Calculated properties

Within PBE, the neutral point defect V_{Pb} (site 2 of 2) in CsF6Pb2Tl (space group R3) (supercell size: 30 atoms) is found to have an average outward displacement of the defect's nearest neighbors of 0.331 angstrom and a maximum host-atom displacement of 1.783 angstrom. The neutral point defect V_{Cd} in ordered Cd0.5Zn0.5Se0.5Te0.5 (space group P3m1) (supercell size: 36 atoms) was studied in PBEsol, where its average outward displacement of the defect's nearest neighbors equals -0.234 angstrom and its maximum host-atom displacement equals 0.238 angstrom. A neutral Zn vacancy in PdZn (space group R-3m) (32-atom cell) was studied in LDA, where its average outward displacement of the defect's nearest neighbors equals -0.044 angstrom and its maximum host-atom displacement equals 0.087 angstrom. The neutral point defect V_{Br} (site 4 of 4) in ordered Hf0.5Zr0.5Br4 (space group P2) (supercell size: 30 atoms) was studied in PBE+D3(BJ), where its average outward displacement of the defect's nearest neighbors equals 0.342 angstrom and its maximum host-atom displacement equals 0.435 angstrom. A neutral N-on-C antisite in Hf2CN (space group R-3m) (28-atom cell) was studied in r2SCAN, where its average outward displacement of the defect's nearest neighbors equals 0.018 angstrom and its maximum host-atom displacement equals 0.021 angstrom. Within PBE+D3(BJ), the neutral point defect S_{W} in S4TaW (space group P-3m1) (supercell size: 36 atoms) is found to have an average outward displacement of the defect's nearest neighbors of 0.089 angstrom and a maximum host-atom displacement of 0.154 angstrom. A neutral O vacancy (site 2 of 3) in Ba3Zr2O7 (space group I4/mmm) (24-atom cell) was studied in PBEsol, where its average outward displacement of the defect's nearest neighbors equals 0.054 angstrom and its maximum host-atom displacement equals 0.054 angstrom. The neutral point defect V_{Li} (site 1 of 4) in Li4Mn3Nb3O16Te2 (space group Cm) (supercell size: 28 atoms) was studied in r2SCAN (remark: not the ground state), where its average outward displacement of the defect's nearest neighbors equals 0.139 angstrom and its maximum host-atom displacement equals 0.192 angstrom. Within PBEsol, the neutral point defect Ga_{As} in AsGaInN (space group P3m1) (supercell size: 36 atoms) is found to have an average outward displacement of the defect's nearest neighbors of 0.007 angstrom and a maximum host-atom displacement of 0.102 angstrom. The neutral point defect V_{Ga} in Al2As2GaP (space group Imm2) (supercell size: 30 atoms) was studied in PBE, where its average outward displacement of the defect's nearest neighbors equals -0.071 angstrom and its maximum host-atom displacement equals 0.146 angstrom. Within PBEsol, the neutral point defect Se_{S} in GeSSe (space group C2) (supercell size: 36 atoms) is found to have an average outward displacement of the defect's nearest neighbors of 0.043 angstrom and a maximum host-atom displacement of 0.068 angstrom. Within PBE, the neutral point defect V_{N} (site 2 of 2) in delta-MoN (space group P6_3mc) (supercell size: 32 atoms) is found to have an average outward displacement of the defect's nearest neighbors of 0.026 angstrom and a maximum host-atom displacement of 0.094 angstrom.